DFT-r2SCAN run on Rh [Fm-3m], cleavage fracture on a (111) plane decorated with Pb_Rh substitutional defects, 4.0 Pb per nm² or 1 per 4 primitive cells of the plane, neutral cell, cut between atomic planes 2.19 Å apart (remark: r2SCAN probably overstates the clean faces' magnetism) finished: largest site magnetic moment with the two halves pulled rigidly apart by 2.2 Å = 0.42 Bohr magnetons, max. atomic magnetic moment (rigid cleavage, fully separated) = 0.41 Bohr magnetons